Compound  Space group  System  Theory  Remark  Result
B31 nickel monosilicide  -  Mn at the Ni position  RPBE  not checked against measurements  relaxation volume 1.2 Å³; local magnetic moment on the solute atom 1.0 μ_B; ΔM$_{tot}$ (defective minus pristine cell) 1.0 μ_B; slope of the defect formation energy versus biaxial strain in the (001) plane (tensile positive) 42 meV/%; strain derivative of the defect formation energy under uniaxial tension along [100] -20 meV/%
reaction Ni(tmeda)Cl2* + H* → Ni(tmeda)Cl* + HCl* on Si-terminated NiSi2(111)  -  tmeda: tetramethylethylenediamine  r2SCAN+rVV10//rev-vdW-DF2  this method puts whole depositions too far uphill  reaction energy relative to isolated adsorbed species, without coadsorbate interactions 0.04 eV
a-In–Ga–Zn–O with cation ratio In:Ga:Zn = 10:1:1  -  O atom (bonded to 2 In and 1 Ga; 2.96 Å from the defect) at interstitial H (charge +1; as a hydroxyl; nearest metals Zn at 2.2 Å, In at 2.5 Å, In at 2.6 Å, In at 2.7 Å and In at 2.9 Å)  LAK on r2SCAN geometries  such values missed their lab check; a learned potential made the glass  ¹⁷O quadrupole coupling C_Q (eQV_zz/h) 3.74 MHz
bare Ru(0001) surface  -  reaction AlMe2(OiPr) → AlMe(OiPr)* + Me* (AlMe2(OiPr) = isopropoxodimethylaluminium) at a full inhibitor layer of (dimethylamino)trimethylsilane (bound by SiMe3(NMe2) → SiC5H14N* + ½ H2; 1.9 per nm²), less one molecule per cell,, supercell area 1.57 nm², p$_{gas}$ = 10 Pa  transition-state theory on rev-vdW-DF2//r2SCAN+rVV10  not checked against measurements; an unconfirmed saddle; with estimated vibrations  log10(k$_{rev}$/s⁻¹) at 250 °C 9.2; log10 of the reaction probability at 250 °C 0.0
bare Mo(110) surface  -  reaction AlMe2(OiPr) → AlMe2* + OiPr* (AlMe2(OiPr) = isopropoxodimethylaluminium), supercell area 1.12 nm², p$_{gas}$ = 10 Pa  transition-state theory on rev-vdW-DF2//r2SCAN+rVV10  this method missed its lab check on sticking probabilities; a lower path may exist; other bonds change too; with estimated vibrations  log10 of the forward rate constant from the adsorbed state (s⁻¹) at 250 °C 7.6
TiN (titanium mononitride)  Fm$\bar{3}$m  vacancies created by randomly removing N atoms, 5.8 defects per 100 lattice sites, i.e. 12% of the N sublattice, static lattice, directionally averaged  r2SCAN + Kubo-Greenwood on PBEsol geometries  not checked against measurements  residual resistivity ρ$_0$ 78.1 μΩ cm; residual resistivity per unit defect concentration 14 μΩ cm per % of sites
extra H atom at an interstitial site near the amorphous HfO$_2$/amorphous InGaZn$_4$O$_7$ interface  -  within amorphous InGaZn$_4$O$_7$, 1.1 Å off interface 1, attached to 1 O in charge state q = +1, to 1 Hf and 1 Zn in charge state q = -1  HSE06  one site in one model; shallow levels aren't counted  stable charge state q for any E$_F$ in the a-InGaZn$_4$O$_7$ gap 1 e
InGaZnO4  P2/m  Li on Zn's site next to a vacancy of In, with its cations ordered, on the In site with 6 O neighbours at a mean 2.19 Å, net spin 1 μB at charge -1 and 2 μB at charge -2, in a metastable form at charge -1  r2SCAN  may be a broken-symmetry spin state; one charge is never the lowest (negative U); from an extrapolated curve; such barriers missed their lab check, and real ones can be far lower  classical electron capture barrier at charge -1 from the configuration coordinate diagram 0.96 eV; nonradiative electron capture barrier in the Marcus approximation, charge state -1 before capture 1.07 eV; ΔE$_b$ for hole capture, q = -2 (classical, from potential energy curves along the configuration coordinate) 0.00 eV; Marcus barrier for hole capture in charge state -2 0.00 eV